First-principles data

compound  space group  functional  specific surface energy [J m⁻²]
hexagonal Cu-Al compound Cu2Al (11-20)  #194  r2SCAN meta-GGA  1.4